First-principles data

| Crystal | System | Method | Remark | Result |
|---|---|---|---|---|
| clean Si(111)-2×2 with adatoms | reaction BH3(g) → BH2* + H* (dissociative adsorption; BH2 goes to the Si rest atom and H to the Si adatom) at an adatom and the nearest rest atom (bare Si and bare Si), 1.54 nm² cell | transition-state theory on rev-vdW-DF2//r2SCAN+rVV10 | r2SCAN+rVV10 missed its lab check on barriers | log10 of the rate constant of crossing the barrier in s⁻¹ (from the adsorbed state, 400 °C) 7.5; log10 of the rate constant of crossing the barrier in s⁻¹ (from the adsorbed state, 600 °C) 8.6; log10 of the rate constant of crossing the barrier in s⁻¹ (from the adsorbed state, 800 °C) 9.3; log10 of the rate constant of crossing the barrier in s⁻¹ (from the adsorbed state, 1000 °C) 9.8 |
| amorphous SiO$_2$ with a surface OH concentration of 4.1 per nm² | reaction O-H* + O-InMe2* → (O)2InMe* + CH4 (later ligand exchange; following O-H* + InMe3 → O-InMe2* + CH4; the grafted In is bonded to one O of the surface), 1.45 nm² cell | transition-state theory on r2SCAN+rVV10 | this method missed its lab check on barriers; one patch of a glass that a learned potential made | log10 of the rate constant of crossing the barrier in s⁻¹ (100 °C) 1.8; log10 of the rate constant of crossing the barrier in s⁻¹ (200 °C) 4.1; log10 of the rate constant of crossing the barrier in s⁻¹ (300 °C) 5.5; log10 of the rate constant of crossing the barrier in s⁻¹ (400 °C) 6.6 |
| otherwise bare Si(001)-2×1 with a single-atomic-layer Ge termination | reaction SiH2* → Si* + H2(g) (elimination from an adsorbed fragment; the group's H leaves with one of its own H atoms) bridging neighbouring atoms of two dimers in one row (Ge and Ge), 2.36 nm² cell | transition-state theory on r2SCAN+rVV10 | not checked against measurements; the reference surface relaxed to a lower form | log10 of the rate constant of crossing the barrier in s⁻¹ (400 °C) -0.4; log10 of the rate constant of crossing the barrier in s⁻¹ (600 °C) 2.9; log10 of the rate constant of crossing the barrier in s⁻¹ (800 °C) 4.9; log10 of the rate constant of crossing the barrier in s⁻¹ (1000 °C) 6.3 |